PtPdSi2 [Cc]; r²SCAN (remark: doubtful: it includes the strain energy of another functional's geometry); formation energy: -0.6 eV per atom
SnSi4Ge5 [I-4m2]; r²SCAN; electron effective mass: 0.29 electron masses